DFT results

## tetragonal CsRbSnBr2Cl4 in #119
SevenNet-0 (machine-learned potential) results
maximum zone-centre vibrational frequency of the computational cell: 268.0 cm-1
energy of mixing ΔE_mix (reference states: CsRbSnBr6 and CsRbSnCl6, both in space group F-43m): 1.902 meV per atom

## rhombohedral Al2O3 in #160, (11-20) surface, slab thickness = 9.0 Å
AM05 results
remark: doubtful: it includes the strain energy of another functional's geometry
surface energy γ: 1.81 J m-2
experiment: Al2O3 (phase not stated): mean surface energy = 0.905 J/m² (face)

## hexagonal Co6MoSi6 in #191, (10-11) surface, slab thickness = 11.0 Å
DFT-PBE results
surface energy γ: 2.10 J m-2

## trigonal LiSbTe2 in #164, (10-10) surface, slab thickness = 11.1 Å
hybrid DFT (HSE06) results
CBM depth below vacuum: 4.04 eV

## tetragonal Ti2MnCo in #123
DFT-PBE results
magnetic moment: 0.04 μB/atom

## 2H-SnS2, nanosheet, 1L
RPBE+D3(BJ) results
valence band maximum below the vacuum level: 7.00 eV
experiment: SnS2 (P-3m1): ionisation energy = 6.44 eV (single crystal, 300 K, slight surface contamination, possible band bending, XPS)

## orthorhombic CuAl4 in #71, (110) surface, slab thickness = 9.0 Å
DFT (LDA) results
surface energy γ: 0.96 J m-2

## orthorhombic Cs2Au2Br3Cl3 in #42, (110) surface, slab thickness = 16.1 Å
vdW-DF2 results
remark: doubtful: the k-mesh, or the interpolation on it, may be too coarse
CBM depth below vacuum: 5.73 eV

## monoclinic Co2PtPdSi4 in #6, Zn_{Co} (next to 2 Co, 2 Pt and 6 Si), sublattice concentration 1/8
DFT-PBEsol results
density of states within about 0.4 eV of the Fermi energy: 0.280 states/eV per atom

## monoclinic Si3C2Ge in #6, P_{Ge} (site 1 of 2), sublattice concentration 1/4
PET-OMat-S (machine-learned potential) results
energy of substitution: -0.84 eV

## orthorhombic IrNiSi2 in #31, (100) surface, slab thickness = 5.2 Å
DFT-PBE results
surface energy γ: 1.91 J m-2

## tetragonal Cs2CdF4 in #139, (001) surface, slab thickness = 22.3 Å
vdW-DF-cx results
computed bandgap energy: 3.87 eV

## trigonal MgCd5Te6 in #156, Cu_{Cd} (site 4 of 5), sublattice concentration 1/15
DFT-PBEsol results
energy of substitution: 1.25 eV

## rhombohedral Al2PAs in #160, (11-20) surface, slab thickness = 17.7 Å
DFT-PBEsol results
valence band maximum below the vacuum level: 5.47 eV

## monoclinic In4Ga2Se3S3 in #8
PBE+D3 results
remark: doubtful: it includes the strain energy of another functional's geometry
E_f: -0.53 eV atom⁻¹

## monoclinic Ga3AsP2O12 in #5
SevenNet-0+D3(BJ) (machine-learned potential) results
transverse acoustic velocity v_T in polycrystalline form: 2.594 km s⁻¹
θ_D from elastic constants: 361.2 K

## trigonal GeSb4Te4 in #164, neutral V_{Sb} (3-fold site), 36-atom supercell, elemental reference states
PET-OMat-S (machine-learned potential) results
E_form: 1.22 eV

## rhombohedral ZnGeN2 in #160, (11-20) surface, slab thickness = 9.5 Å
DFT-PBEsol results
avg. NN distance r_NN: 1.858 Å
extent of the slab's atomic coordinates along the surface normal: 8.585 Å
shortest interatomic contact: 1.763 Å

## 15R-ZnS, Ga_{Zn} (site 4 of 5), sublattice concentration 1/20
DFT-PBE results
remark: doubtful: the moment doesn't fit the electron count, so bands are partly filled on this k-mesh
net spin magnetization integrated over the cell: 0.577 Bohr magnetons
largest local magnetic moment (spin contribution): 0.169 Bohr magnetons

## zincblende CdTe, (110) surface, slab thickness = 4.5 Å
DFT (LDA) results
surface energy γ: 0.31 J m-2

## Al3P2As in P3m1, (11-20) surface, 5.9 Å film
DFT-PBEsol results
valence band maximum below the vacuum level: 5.50 eV

## L12 ScIn3
PET-MAD-S 1.6 (machine-learned potential) results
E_f: -0.40 eV atom⁻¹

## orthorhombic IrCo2 in #71, neutral V_{Co}, in-plane strain: +4.5% biaxial, plane: (010), cell size: 24 atoms, μ_Co at the Co-rich limit
DFT (r2SCAN) results
remark: doubtful: it includes the strain energy of another functional's geometry
E_form: 1.41 eV

## monoclinic NbP2 in #12
DFT-PBEsol results
cell volume per atom: 15.6 Å^3/atom

## rhombohedral ScVC2 in #166, (11-20) surface, slab thickness = 9.2 Å
DFT-PBE results
density of states within about 0.2 eV of the Fermi energy: 0.274 states/eV per atom

## monoclinic HfO2 in P21/c, (010) surface, 5.2 Å film
DFT-PBE results
remark: doubtful: it includes the strain energy of another functional's geometry
surface energy γ: 2.56 J m-2

## SnSb2Te4, Bi_{Sn} in a sheet, biaxial ε_∥ = +1%, doping level 1 in 4
PBE+D3(BJ) results
remark: doubtful: it includes the strain energy of another functional's geometry
energy of substitution: 0.80 eV

## InGaAlAs3 in P3m1, (11-20) surface, 4.1 Å film
DFT-PBEsol results
valence band maximum below the vacuum level: 5.35 eV

## tetragonal FeCo2Ni in #119
PET-OMat-S (machine-learned potential) results
bulk modulus B: 178 GPa

## 1T-HfSe2 in #164, nanosheet, 1L
HSE06@PBE results
valence band maximum below the vacuum level: 6.00 eV

## Ti3Pb, (0001) thin film, thickness of about 10 Å, with substitution of the outermost Pb by In
DFT-PBEsol results
vacuum work function: 4.39 eV

## Pt2GeSi in Pmma, (100) surface, 7.5 Å film
WC results
computed bandgap energy: 0.00 eV